Simulation summary

ruthenium monoaluminide [Pm-3m], constant hydrostatic P = 8 GPa, tension ∥ [111], other σij relaxed, σ and ε referenced to the state under P alone
functional: r²SCAN
remark: run without spin, though a magnetic state lies lower at the highest stress; past the first instability in r2SCAN
bond distance r_Ru–Al (bond with the largest elongation, ε_tensile = 15%): 2.936 Å
bond distance r_Ru–Al (bond with the largest elongation, ε_tensile = 17.5%): 3.000 Å
bond distance r_Ru–Al (bond with the largest elongation, ε_tensile = 20%): 3.063 Å
bond distance r_Ru–Al (bond with the largest elongation, ε_tensile = 22.5%): 3.127 Å
bond distance r_Ru–Al (bond with the largest elongation, ε_tensile = 25%): 3.191 Å
bond distance r_Ru–Al (bond with the largest elongation, ε_tensile = 27.5%): 3.255 Å